Calculated properties

lithium metatantalate (space group R3c), LiNbO3 prototype, isotropic in-plane tensile strain in (11-20), out-of-plane dimension relaxed | r2SCAN | biaxial modulus (at small strain): 316 GPa
tantalum trialuminide (space group I4/mmm), D0₂₂ lattice under equibiaxial tension in (001), out-of-plane stress relaxed | r2SCAN | biaxial modulus (at small strain): 351 GPa